compound & system & method & remark & log10 of the site-normalised net rate (s⁻¹) at 150 °C, parallel reactions not considered & log10 of the site-normalised net rate (s⁻¹) at 250 °C, parallel reactions not considered & log10 of the site-normalised net rate (s⁻¹) at 350 °C, parallel reactions not considered & log10 of the site-normalised net rate (s⁻¹) at 450 °C, parallel reactions not considered \\
\hline
amorphous Al$_2$O$_3$ surface bearing 7.2 OH groups per nm² & reaction O-H* + RuCp2 → O-Ru(C5H5)* + CpH (RuCp2 = bis(cyclopentadienyl)ruthenium), lateral cell area 1.11 nm², under 10 Pa of gas & transition-state theory on HSE06-D3(BJ)//r2SCAN+rVV10 & r2SCAN+rVV10 missed its lab check on sticking probabilities; one patch of a glass that a learned potential made; the slab has a lower form & -17.2 & -14.0 & -11.9 & -10.3 \\